When interstitial Ti inside the layer of free-standing monolayer TiS3 is calculated with HSE06 (remark: depends on the cell's size; the same atoms are lower as another defect; not checked against measurements), the binding energy of the free neutral atom to the sheet (positive if bound) is 4.45 eV.
When free-standing GaTe monolayer with an Cl adatom is calculated with HSE06 (remark: not checked against measurements), the binding energy of the free neutral atom to the sheet (positive if bound) is 1.18 eV.